According to HSE06+SOC, holes in CIPS (CuInP2S6) in Cc has an absolute Seebeck coefficient S(T = 300 K) at doping level N = 1e+18 cm⁻³ of 690 uV/K, an absolute Seebeck coefficient S(T = 300 K) at doping level N = 1e+19 cm⁻³ of 492 uV/K, an absolute Seebeck coefficient S(T = 300 K) at doping level N = 1e+20 cm⁻³ of 297 uV/K and an absolute Seebeck coefficient S(T = 300 K) at doping level N = 1e+21 cm⁻³ of 121 uV/K.

At the r2SCAN+SOC level, p-type conduction in BaAgScF6 in P-31c, no. 163 (remark: The holes are so heavy that they may hop rather than move in bands, which the calculation assumes) shows an absolute Seebeck coefficient S(T = 300 K) at doping level N = 1e+18 cm⁻³ of 848 uV/K, an absolute Seebeck coefficient S(T = 300 K) at doping level N = 1e+19 cm⁻³ of 649 uV/K, an absolute Seebeck coefficient S(T = 300 K) at doping level N = 1e+20 cm⁻³ of 451 uV/K and an absolute Seebeck coefficient S(T = 300 K) at doping level N = 1e+21 cm⁻³ of 252 uV/K.

At the HSE06+SOC level, conduction electrons in Y2O2(CN2) in P63/mmc, no. 194 shows an absolute Seebeck coefficient S(T = 300 K) at doping level N = 1e+18 cm⁻³ of -470 uV/K, an absolute Seebeck coefficient S(T = 300 K) at doping level N = 1e+19 cm⁻³ of -275 uV/K, an absolute Seebeck coefficient S(T = 300 K) at doping level N = 1e+20 cm⁻³ of -108 uV/K and an absolute Seebeck coefficient S(T = 300 K) at doping level N = 1e+21 cm⁻³ of -31 uV/K.

According to HSE06+SOC, conduction electrons in HfOS in P213, no. 198 has an absolute Seebeck coefficient S(T = 300 K) at doping level N = 1e+18 cm⁻³ of -617 uV/K, an absolute Seebeck coefficient S(T = 300 K) at doping level N = 1e+19 cm⁻³ of -420 uV/K, an absolute Seebeck coefficient S(T = 300 K) at doping level N = 1e+20 cm⁻³ of -232 uV/K and an absolute Seebeck coefficient S(T = 300 K) at doping level N = 1e+21 cm⁻³ of -87 uV/K.